RuCoZnGe (F-43m, No. 216); MACE-MPA-0 (machine-learned potential) (remark: without LO-TO splitting); maximum zone-center phonon frequency (no LO-TO splitting) 205 1/cm
TaNb2C3 (P-3m1, No. 164); DFT-PBEsol; lowest zone-centre optic mode frequency (negative when imaginary) 125.8 1/cm
GaAlAsN (Cm, No. 8); DFT-PBEsol; ΔEf -0.6 eV/atom
Zn4ZrSb2As2 (P4/mmm, No. 123), S replacing As (4-fold site), dopant: S, 25%; DFT-PBEsol (remark: doubtful: the k-mesh, or the interpolation on it, may be too coarse); lattice parameter along the a axis 3.921 angstrom; unit cell dimension c 12.63 angstrom; average bond length at the dopant site (4 nearest neighbors) 2.773 angstrom; relative change in volume per atom -0.858 %
SnGe3 (C2/m, No. 12); PET-OMat-S (machine-learned potential); volume 27 A^3/atom
GeSiO4 (C2); DFT-PBE; lattice parameter along the a axis 7.035 angstrom; lattice parameter b 7.960 angstrom; unit cell dimension c 7.068 angstrom; theoretical density 2.829 g/cc; nearest-neighbor distance averaged over all atoms 1.662 angstrom; β angle of the conventional unit cell 102.3 degrees
SnSiGe2O8 (Pmmm, No. 47); DFT-PBE; electron effective mass m* 0.20 m_0
Hf2CN (P-3m1), (10-10) surface, 8.2 Å film; r2SCAN+SOC; work function 3.5 eV